Simulation summary

TlFeCrS₃ (P2₁/m, #11)
functional: r²SCAN
theoretical energy gap Eg in the insulating spin channel: 1.40 eV

TaPd₂Pt₄ (C2/m, #12)
functional: r²SCAN
DOS at the Fermi level: 0.71 per eV per atom

Ca₃Ag₂In₇ (R-3m, #166)
functional: r²SCAN
volume-specific absorption cross-section σ_abs/V of a small sphere in H₂O (400–700 nm): 16 μm²/μm³
volume-specific absorption cross-section σ_abs/V of a small sphere in H₂O (700–1350 nm): 4.1 μm²/μm³

La₁₁Ru₃C₁₈ (R-3, #148)
functional: r²SCAN
DOS at the Fermi level: 0.34 per eV per atom